DFT results

r2SCAN+U run on Rb12U5IBr36 [P-1] finished: mean atomic volume = 38.7 A^3/atom